SrPbZr2O6 (I-42m, tetragonal) was studied in MACE-MPA-0 (machine-learned potential), where its lowest zone-center optical phonon frequency (negative if imaginary) equals -91.66 cm^-1.